the hafnium beryllium boride Hf2BeB3 (Pmm2) was studied in r²SCAN, where its modulus of rigidity equals 217 GPa and its E-modulus equals 491 GPa.

Within r²SCAN, ordered Ga0.25Al0.75N (Pm) is found to have a modulus of rigidity of 127 GPa and an E-modulus of 317 GPa.

Within r²SCAN+rVV10, Ge1 O8 Zr3 (I-42m) is found to have a modulus of rigidity of 69 GPa and an E-modulus of 189 GPa.

Within GGA-PBEsol, the titanium iron antimonide Ti4FeSb2 (I4/mcm) is found to have a modulus of rigidity of 59 GPa and an E-modulus of 148 GPa.